Simulation summary

When C10H6N2O4 (space group P-1) (at 3 GPa) is calculated with r2SCAN+D3(BJ), the frequency of the lowest Γ-point optical mode (negative values denote imaginary frequencies) is 63.25 cm^-1.
We ran rVV10 on C14H4I6N4 (space group P-1) and found that its frequency of the lowest Γ-point optical mode (negative values denote imaginary frequencies) is 23.33 cm^-1.
We ran PET-OMat-S (machine-learned potential) on Cd2Cu5S7 (space group R3m) and found that its frequency of the lowest Γ-point optical mode (negative values denote imaginary frequencies) is 16.79 cm^-1.
When COTe (space group R3m) (at 0.5 GPa) is calculated with optB88-vdW, the frequency of the lowest Γ-point optical mode (negative values denote imaginary frequencies) is 98.58 cm^-1.
When C6Cl4O2 (space group P21/c) is calculated with HSE06+D3(BJ), the frequency of the lowest Γ-point optical mode (negative values denote imaginary frequencies) is 17.52 cm^-1.
We ran MACE-MPA-0 (machine-learned potential) on Ba2ZnAl (space group Imm2) and found that its frequency of the lowest Γ-point optical mode (negative values denote imaginary frequencies) is 41.29 cm^-1.
When Ca2NbO4 (space group I4/mmm) is calculated with DFT (PBEsol), the frequency of the lowest Γ-point optical mode (negative values denote imaginary frequencies) is -64.19 cm^-1.
When Ti3Ge (space group Pm-3n) is calculated with SG4, the frequency of the lowest Γ-point optical mode (negative values denote imaginary frequencies) is 136.4 cm^-1.